Computed values

* free-standing (001) slab of polar orthorhombic (Pca21) Hf₀.₅Zr₀.₅O₂ with 6 cation layers, polar axis c, Hf and Zr in alternate planes, 1×2 cell, with 2 × (OH⁻ added on the positive face and H⁺ added on the negative face), doped with 2 N for O and 1 O vacancy per 53 Å² cell, dopants in the outermost cation layer at the polarization's negative face: LDA on r²SCAN+rVV10 geometries (remark: the same calculation in r2SCAN+rVV10 missed its lab check; includes a lasting rearrangement of the host; includes the doped film's leaving its phase with the dopants in the middle) ΔE_seg referenced to the centre of the slab (negative favours segregation) -0.677 eV per N